Calculated properties

## rock-salt ScN [Fm-3m], (110) surface, 4.7 Å film
DFT (PBEsol) results
average DOS within approximately ±0.2 eV of the Fermi level: 0.286 states/eV per atom

## PdPtSi₂(0 1 0) surface [Pmc2₁], t_film = 18.2 Å
DFT (PBEsol) results
average DOS within approximately ±0.2 eV of the Fermi level: 0.427 states/eV per atom

## NiTe₂Zn(101̄0) surface [P3̄m1], t_film = 14.6 Å
DFT (r2SCAN) results
average DOS within approximately ±0.2 eV of the Fermi level: 0.569 states/eV per atom

## bcc Fe(0 0 1) surface, t_film = 14.2 Å
RPBE results
average DOS within approximately ±0.2 eV of the Fermi level: 1.010 states/eV per atom
spin polarisation in the vicinity of the Fermi level: -4.15 %
highest spin magnetic moment among all atomic sites: 3.132 μB

## PdRuSi₄(112̄0) surface [R3̄m], t_film = 6.0 Å
DFT (PBEsol) results
average DOS within approximately ±0.2 eV of the Fermi level: 0.429 states/eV per atom

## theta-Al₂Cu(1 0 1) surface, t_film = 5.6 Å
WC results
average DOS within approximately ±0.2 eV of the Fermi level: 0.318 states/eV per atom

## HfN₄NbTi₂ [C2/m]
DFT (PBEsol) results
average DOS within approximately ±0.2 eV of the Fermi level: 0.378 states/eV per atom

## Cu₄Pt [R3̄m]
DFT (LDA) results
average DOS within approximately ±0.2 eV of the Fermi level: 0.320 states/eV per atom
Hill shear modulus: 82.19 GPa
Young's modulus (Voigt–Reuss–Hill average): 218.2 GPa
second-order elastic constant C11: 371.8 GPa
second-order elastic constant C12: 150.2 GPa
second-order elastic constant C13: 130.6 GPa

## fcc Pd(1 1 1) surface, t_film = 9.0 Å
DFT (PBEsol) results
average DOS within approximately ±0.2 eV of the Fermi level: 2.209 states/eV per atom

## As₂MoNb(101̄0) surface [P3̄m1], t_film = 5.8 Å
RPBE results
average DOS within approximately ±0.2 eV of the Fermi level: 0.921 states/eV per atom

## CHf₂N [P4/mmm]
rev-vdW-DF2 results
average DOS within approximately ±0.2 eV of the Fermi level: 0.215 states/eV per atom
avg. Fermi velocity v_F: 9.129 10⁵ m/s

## GeMg₅ [R32]
DFT (PBE) results
average DOS within approximately ±0.2 eV of the Fermi level: 0.464 states/eV per atom

## RuRhAl2 [P4/mmm], (110) surface, 4.2 Å film
DFT (PBE) results
average DOS within approximately ±0.2 eV of the Fermi level: 1.034 states/eV per atom

## CoRh(0 0 1) surface [C2/m], t_film = 15.8 Å
DFT (PBEsol) results
average DOS within approximately ±0.2 eV of the Fermi level: 1.396 states/eV per atom
spin polarisation in the vicinity of the Fermi level: -12.67 %
highest spin magnetic moment among all atomic sites: 1.900 μB

## MoPt2-type VPt2 [Immm], (001) surface, 8.4 Å film
WC results
average DOS within approximately ±0.2 eV of the Fermi level: 1.288 states/eV per atom

## HfZrTi4N6 [C2/m], (100) surface, 4.6 Å film
DFT (PBEsol) results
average DOS within approximately ±0.2 eV of the Fermi level: 0.501 states/eV per atom

## N₂TiZr(112̄0) surface [P6̄m2], t_film = 9.1 Å
DFT (PBEsol) results
average DOS within approximately ±0.2 eV of the Fermi level: 0.537 states/eV per atom

## MoSi₆W₂(1 0 0) surface [C2/m], t_film = 5.9 Å
DFT (PBEsol) results
average DOS within approximately ±0.2 eV of the Fermi level: 0.485 states/eV per atom

## fluorite-type CoSi2 [Fm-3m], (111) surface, 9.2 Å film
DFT (LDA) results
average DOS within approximately ±0.2 eV of the Fermi level: 0.685 states/eV per atom

## W2MoCrN4 [Cm], (010) surface, 7.1 Å film
DFT (r2SCAN) results
average DOS within approximately ±0.2 eV of the Fermi level: 0.403 states/eV per atom
spin polarisation in the vicinity of the Fermi level: 13.92 %
highest spin magnetic moment among all atomic sites: 1.914 μB

## AlGeMn, (100) film, ≈8-Å-thick layer
DFT (PBEsol) results
average DOS within approximately ±0.2 eV of the Fermi level: 0.650 states/eV per atom
spin polarisation in the vicinity of the Fermi level: -12.21 %
highest spin magnetic moment among all atomic sites: 2.541 μB

## CoNiAs2 [P-3m1]
DFT (PBEsol) results
average DOS within approximately ±0.2 eV of the Fermi level: 0.685 states/eV per atom
avg. Fermi velocity v_F: 4.442 10⁵ m/s

## 1T'-MoTe₂, sheet, N = 2 layers
r2SCAN+D3(BJ) results
average DOS within approximately ±0.2 eV of the Fermi level: 0.197 states/eV per atom

## alpha-MoSi₂(1 1 0) surface [I4/mmm], t_film = 9.1 Å
DFT (LDA) results
average DOS within approximately ±0.2 eV of the Fermi level: 0.454 states/eV per atom

## YAuPb [F-43m], (110) surface, 14.3 Å film
revPBE results
average DOS within approximately ±0.2 eV of the Fermi level: 0.379 states/eV per atom

## CoNiPd [P3m1]
DFT (PBEsol) results
average DOS within approximately ±0.2 eV of the Fermi level: 1.210 states/eV per atom
avg. Fermi velocity v_F: 3.052 10⁵ m/s
spin polarisation in the vicinity of the Fermi level: -71.56 %
Hill shear modulus: 95.62 GPa
Young's modulus (Voigt–Reuss–Hill average): 249.9 GPa
second-order elastic constant C11: 368.4 GPa

## SnTe₈Ti₂Zr [P2/m], sheet, N = 3 layers
PBE+D3(BJ) results
average DOS within approximately ±0.2 eV of the Fermi level: 0.456 states/eV per atom

## C₃NbTa₂ [Immm]
DFT (PBEsol) results
average DOS within approximately ±0.2 eV of the Fermi level: 0.313 states/eV per atom
Hill shear modulus: 224.0 GPa
Young's modulus (Voigt–Reuss–Hill average): 550.1 GPa

## IrCuGe2 [Pnnm], (010) surface, 13.1 Å film
optB88-vdW results
average DOS within approximately ±0.2 eV of the Fermi level: 0.492 states/eV per atom

## Si₂Zr₃, (100) film, about 11 Å thick, with gallium in place of the outermost silicon
DFT (PBE) results
average DOS within approximately ±0.2 eV of the Fermi level: 1.059 states/eV per atom

## AsB₄N₂P [P3m1]
DFT (LDA) results
average DOS within approximately ±0.2 eV of the Fermi level: 0.057 states/eV per atom

## IrO₄Rh(0 1 0) surface [Cmmm], t_film = 9.7 Å
DFT (PBE) results
average DOS within approximately ±0.2 eV of the Fermi level: 0.724 states/eV per atom